adsorbate-free monoclinic HfO₂(001) surface, ordered monolayer of the sulfonic acid C4H10O3S (R-SO3H → RSO3* + H*, R = butyl, H* on a surface anion), 2-molecule cell, 2.53 molecules/nm² | r2SCAN+rVV10 on rev-vdW-DF2 geometries (remark: this kind of calculation missed its lab check; such changes were mostly too negative; includes a rearrangement of the surface) | WF shift vs. uncoated substrate (flat-band vacuum-level step) -1.42 eV